Calculated properties

1. bare W(110) versus amorphous Si₃N₄ with 4.3 NH₂ and 4.3 NH per nm², initial uptake of MoCl5 after the inhibitor pyrrole (100 Pa; a layer with a one-molecule gap in each cell wherever it stays), precursor at 10 Pa: transition-state theory on r2SCAN+rVV10 (no better than guessing on published processes) (remark: this method missed its lab check on sticking probabilities; first steps on ideal surfaces, not a film's selectivity; one patch of a glass that a learned potential made; the slab has a lower form; this approach missed its lab check on selectivity; uptake on Si3N4 is rough; uptake on W(110) is rough) log10 of the uptake rate on W(110) over that on Si3N4 (250 °C) 0.0, log10 of the uptake rate on W(110) over that on Si3N4 (400 °C) 0.1, log10 of the uptake rate on W(110) over that on Si3N4 (550 °C) 0.5